HSE run on Al₅In₃ in Amm2, #38 (remark: doubtful: the cell and its end members may not have kept one structure) finished: energy of mixing from Al and In in the P63/mmc structure = 149.8 meV/atom